| Formula | Symmetry | System | Theory | Surface energy [J/m²] |
|---|---|---|---|---|
| Li2CaMg2GeTe2 | R-3m | (0001) surface | r2SCAN+rVV10 | 0.5 |
| Y3Ge8 | Immm | (011) surface | r2SCAN meta-GGA | 0.8 |